Relaxed structures from a DFT study of SiH4 adsorbed on Co/Si-terminated CoSi(100) precovered with 0.6 iPr-dad per nm²

They can include metastable forms and reference structures, such as a clean host or a free molecule. Learned potentials proposed many of the starting structures, and made any amorphous part.

A slab (C8Co64H20N2Si65), relaxed in rev-vdW-DF2 with the first 64 atoms held:
159
Lattice="12.4992 0 0 0 12.4992 0 0 0 30" pbc="T T F"
Co 0 2.219 6
Co 6.25 2.219 6
Co 3.125 5.344 6
Co 9.374 5.344 6
Co 0 8.469 6
Co 6.25 8.469 6
Co 3.125 11.594 6
Co 9.374 11.594 6
Si 0.983 0 6.055
Si 7.232 0 6.055
Si 4.107 3.125 6.055
Si 10.357 3.125 6.055
Si 0.983 6.25 6.055
Si 7.232 6.25 6.055
Si 4.107 9.374 6.055
Si 10.357 9.374 6.055
Si 4.687 0.58 6.874
Si 10.937 0.58 6.874
Co 2.468 1.562 6.929
Co 8.718 1.562 6.929
Si 1.562 3.704 6.874
Si 7.812 3.704 6.874
Co 5.593 4.687 6.929
Co 11.842 4.687 6.929
Si 4.687 6.829 6.874
Si 10.937 6.829 6.874
Co 2.468 7.812 6.929
Co 8.718 7.812 6.929
Si 1.562 9.954 6.874
Si 7.812 9.954 6.874
Co 5.593 10.937 6.929
Co 11.842 10.937 6.929
Co 4.687 2.468 8.21
Co 10.937 2.468 8.21
Co 1.562 5.593 8.21
Co 7.812 5.593 8.21
Co 4.687 8.718 8.21
Co 10.937 8.718 8.21
Co 1.562 11.842 8.21
Co 7.812 11.842 8.21
Si 0.58 1.562 8.264
Si 6.829 1.562 8.264
Si 3.704 4.687 8.264
Si 9.954 4.687 8.264
Si 0.58 7.812 8.264
Si 6.829 7.812 8.264
Si 3.704 10.937 8.264
Si 9.954 10.937 8.264
Co 5.344 0 9.139
Co 11.594 0 9.139
Si 3.125 0.983 9.084
Si 9.374 0.983 9.084
Co 2.219 3.125 9.139
Co 8.469 3.125 9.139
Si 0 4.107 9.084
Si 6.25 4.107 9.084
Co 5.344 6.25 9.139
Co 11.594 6.25 9.139
Si 3.125 7.232 9.084
Si 9.374 7.232 9.084
Co 2.219 9.374 9.139
Co 8.469 9.374 9.139
Si 0 10.357 9.084
Si 6.25 10.357 9.084
Co 0.013 2.219 10.415
Co 6.251 2.215 10.414
Co 9.38 5.325 10.43
Co 3.135 5.35 10.426
Co 0.01 8.461 10.425
Co 6.273 8.486 10.439
Co 3.132 11.582 10.418
Co 9.377 11.59 10.445
Si 0.984 0.001 10.486
Si 4.101 3.142 10.477
Si 10.354 3.118 10.49
Si 7.231 6.245 10.493
Si 0.981 6.253 10.496
Si 4.12 9.378 10.495
Si 10.356 9.365 10.499
Si 7.237 12.486 10.52
Si 4.673 0.586 11.288
Si 10.968 0.569 11.278
Co 2.475 1.549 11.295
Si 1.562 3.704 11.299
Si 7.817 3.686 11.32
Co 5.605 4.672 11.309
Co 11.855 4.657 11.313
Si 4.696 6.827 11.309
Si 10.937 6.808 11.3
Co 2.49 7.79 11.314
Co 8.738 7.773 11.303
Si 1.564 9.938 11.295
Si 7.842 9.959 11.311
Co 11.865 10.899 11.302
Co 8.744 1.522 11.372
Co 5.63 10.937 11.38
Co 4.692 2.516 12.586
Co 10.985 2.487 12.604
Co 1.606 5.62 12.613
Co 7.842 5.594 12.619
Co 4.741 8.746 12.621
Co 10.991 8.719 12.615
Co 1.609 11.869 12.599
Si 6.772 1.604 12.672
Si 3.703 10.93 12.74
Si 0.621 1.565 12.846
Si 9.946 4.619 12.826
Co 7.846 11.875 12.768
Si 3.732 4.689 12.85
Si 0.614 7.786 12.861
Si 6.878 7.778 12.868
Si 10.022 10.916 12.852
Co 2.207 3.097 13.41
Co 5.331 6.212 13.428
Co 11.569 6.178 13.403
Co 2.216 9.331 13.407
Co 8.494 9.312 13.388
Co 11.649 12.44 13.375
Co 5.306 0.001 13.471
Si 9.608 0.92 13.506
Si 3.188 0.98 13.462
Co 8.356 3.032 13.517
Si 0.096 4.069 13.471
Si 6.291 4.09 13.5
Si 3.219 7.208 13.479
Si 9.463 7.171 13.464
Si 6.361 10.21 13.519
Si 0.109 10.306 13.469
C 7.797 12.431 14.776
N 8.546 1.185 14.933
N 5.709 11.211 14.973
C 6.368 12.425 15.17
H 8.337 11.609 15.287
H 4.016 10.082 15.387
H 10.502 2.985 15.841
H 8.854 3.682 15.841
H 6.02 0.558 15.996
C 4.753 10.661 15.977
H 3.567 12.485 16.118
C 8.932 1.559 16.324
C 9.524 2.961 16.347
H 5.996 8.895 16.28
H 10.823 0.492 16.354
C 4.011 11.723 16.776
H 7.99 1.568 16.906
C 5.521 9.691 16.875
C 9.898 0.55 16.952
H 9.469 12.038 17.018
H 3.191 11.24 17.328
H 9.663 3.3 17.385
H 6.304 10.221 17.44
H 4.663 12.22 17.512
H 4.833 9.218 17.591
H 10.165 0.868 17.971
H 7.016 0.842 19.538
H 8.312 2.894 19.641
Si 7.688 1.811 20.452
H 8.74 1.106 21.235
H 6.679 2.396 21.378
